kyanite-type Al₂GeO₅, temperature: 300
functional: r2SCAN
c-axis phonon thermal conductivity κph at T = 300 K (Boltzmann transport equation, r²SCAN meta-GGA): 22.81 W/(m·K)

orthorhombic ordered ZnGa₀.₅Al₁.₅ (space group Cmcm)
functional: optB86b-vdW
formation energy from the elements: 0.0 eV atom⁻¹

orthorhombic RaPbGe (space group Pnma)
functional: r2SCAN
mass density: 7.55 g/cm^3
formation energy with respect to competing phases: 47 meV/atom
cohesive energy per atom: 3.23 eV atom⁻¹

orthorhombic ordered SnTe₀.₂S₀.₈ (space group Cmc2₁), temperature: 600, bands: hse06, carriers: holes, doping: 19
functional: perturbation theory (r²SCAN)
ion-clamped dielectric constant passed to AMSET: 11.2

monoclinic PbLaBi₃Nb₂O₁₁Te (space group P2₁)
functional: HSE06
calculated bandgap: 0.9 eV

HfZrO4 (space group P21)
functional: r2SCAN
magnetic moment: 0.0 Bohr magnetons per atom

YGaAlSi (space group Cmcm), (151) surface
functional: r2SCAN
surface energy σ: 0.8 J m-2

Ba4Zn4Sn19 (space group I-43m)
functional: r2SCAN
formation energy from the elements: -0.3 eV atom⁻¹